Calculated properties

With RPBE//rev-vdW-DF2, we obtain for SiHCl3(a) → SiHCl2(a) + Cl(a) on Si-terminated t-MoSi2(112) predosed to a coverage of 12.1 O atoms/nm² (1.24 nm² cell) (remark: the surface itself rearranges; the layer has a lower arrangement that the search missed; may include a further rebuilding of the surface; the barrier may be too low, as DFT didn't follow the whole path; the reactant is unbound in this method, so this means little) a barrier height from the adsorbed reactant to the transition state of 1.51 eV.
Calculations on bond scission in SiCl3N(CH3)2* to give N(CH3)2* and SiCl3* on NiSi(010) with a mixed Ni–Si termination (axis convention b < a < c) with rev-vdW-DF2 (remark: this method missed its lab check; a lower path, on which other bonds change too, may exist; only an estimate, as no saddle converged) yield a barrier height from the adsorbed reactant to the transition state of 0.30 eV and a transition-state energy relative to the gas-phase reactant of -0.37 eV.
With RPBE//rev-vdW-DF2, we obtain for the reaction CH3OH* → CH3* + OH* on Ir(111) precovered with 1.9 (Cp) per nm² (1.61 nm² cell) (remark: the layer has a lower arrangement that the search missed) a barrier height from the adsorbed reactant to the transition state of 2.19 eV, a reverse E_a relative to isolated adsorbed products of 1.95 eV and a transition-state energy relative to the gas-phase reactant of 2.17 eV.
With r²SCAN+rVV10//rev-vdW-DF2, we obtain for the step SiH3CH3* → CH3* + SiH3* on the (131) surface of C54-TiSi2 (a < b < c) with Si/Ti termination (remark: the same calculation in rev-vdW-DF2 missed its lab check; a lower path, on which other bonds change too, may exist) a barrier height from the adsorbed reactant to the transition state of 1.16 eV and a transition-state energy relative to the gas-phase reactant of -0.08 eV.